Task: estimate the BLYP result for orthorhombic KNbO3 in Amm2, orthorhombic (input structure: Amm2 (No. 38)) (remark: doubtful: it includes the strain energy of another functional's geometry).
Answer: relative energy E_rel (reference: P4mm structure) -2.04 meV/atom

Task: estimate the WC result for tetragonal Sr2PbTiO6 in P4/mmm, tetragonal (remark: doubtful: it includes the strain energy of another functional's geometry).
Answer: relative energy E_rel (reference: P4mm structure) 19.38 meV/atom

Task: estimate the PET-OMat-S (machine-learned potential) result for cubic PbTiO3 in Pm-3m, cubic (initialized in Pm-3m symmetry).
Answer: relative energy E_rel (reference: P4mm structure) 39.85 meV/atom

Q: What does SevenNet-0 (machine-learned potential) give for cubic BaTiO3 (initialized in Pm-3m symmetry)?
A: The relative energy E_rel (reference: P4mm structure) is 12.15 meV/atom.

Task: estimate the PET-OMAD-S (machine-learned potential) result for WTeO6 in R-3.
Answer: relative energy E_rel (reference: P4mm structure) -74.91 meV/atom

Q: What does EAM (force field) give for cubic NiFe in Pm-3m, cubic?
A: The relative energy E_rel (reference: P4mm structure) is 5.95 meV/atom.

Q: What does PBEsol give for cubic Ba2ZrTiO6 in Fm-3m, cubic?
A: The relative energy E_rel (reference: P4mm structure) is -1.17 meV/atom.

Task: estimate the LDA result for 2H delafossite CuInO2 (remark: doubtful: it includes the strain energy of another functional's geometry).
Answer: relative energy E_rel (reference: P4mm structure) -424.2 meV/atom

Q: What does MACE-MPA-0 (machine-learned potential) give for rhombohedral BiScO3 in R3c, rhombohedral?
A: The relative energy E_rel (reference: P4mm structure) is -89.20 meV/atom.